With DFT (r2SCAN), we obtain for tetragonal Zr5AlSb2 (#140) a Sb 5p orbital occupancy per atom of 3.6 and an occupied Sb 5p band center relative to the Fermi level of -3.63 eV. Calculations on orthorhombic Y2Pt5Ga4 (#69) with DFT (r2SCAN) yield a V_zz at the Y nucleus of -2.51 ×10²¹ V/m², an EFG asymmetry parameter η at the Y site of 0.73, a V_zz at the Ga nucleus of -9.62 ×10²¹ V/m², an EFG asymmetry parameter η at the Ga site of 0.60, a magnitude of C_Q(Ga) of 39.8 MHz and a maximum gallium nuclear quadrupole resonance (NQR) frequency of 21.0 MHz.